compound, symmetry, theory, result
CuPd₃Ca₂Sb₄, P4̄m2, r2SCAN, zz component of the Ca electric-field-gradient tensor in its principal axis system 0.84 ×10²¹ V/m²; Ca-site field-gradient asymmetry parameter 0.31; magnitude of the Ca quadrupole coupling constant 0.825 MHz; max. NQR freq. (Ca) 0.175 MHz; zz component of the Cu electric-field-gradient tensor in its principal axis system -0.27 ×10²¹ V/m²; Cu-site field-gradient asymmetry parameter 0.00
PuPa₃Cs₂O₁₂, R3̄m, r2SCAN, zz component of the Cs electric-field-gradient tensor in its principal axis system 0.73 ×10²¹ V/m²; Cs-site field-gradient asymmetry parameter 0.00; magnitude of the Cs quadrupole coupling constant 0.061 MHz; max. NQR freq. (Cs) 0.013 MHz
Cu₄Ni₄Ca₃, I4̄3m, r2SCAN, zz component of the Ca electric-field-gradient tensor in its principal axis system -3.52 ×10²¹ V/m²; Ca-site field-gradient asymmetry parameter 0.00; magnitude of the Ca quadrupole coupling constant 3.47 MHz; max. NQR freq. (Ca) 0.744 MHz; zz component of the Ni electric-field-gradient tensor in its principal axis system -1.12 ×10²¹ V/m²; Ni-site field-gradient asymmetry parameter 0.00
VPbO₃Cl, Pnma, r2SCAN+rVV10, zz component of the Cl electric-field-gradient tensor in its principal axis system -3.80 ×10²¹ V/m²; Cl-site field-gradient asymmetry parameter 0.74; magnitude of the Cl quadrupole coupling constant 7.52 MHz; max. NQR freq. (Cl) 4.09 MHz